DFT results

formula & symmetry & method & formation energy [eV per atom] \\
\hline
antiperovskite Sc$_{3}$AlC & Pm$\bar{3}$m & r2SCAN meta-GGA & -0.7 \\
Er3ScS6 & P21/m & r2SCAN+rVV10 & -2.4 \\